First-principles data

Formula; Case; Functional; Remark; Lowest segregation energy, referenced to a substitutional site in bulk Ir (negative values favour segregation) [eV]
Th segregated at the Σ7 (321)[-111] symmetric tilt grain boundary in fcc Ir; solute coverage of one atom per 0.83 nm²; DFT (PBEsol); the same calculation in r2SCAN missed its lab check; -2.19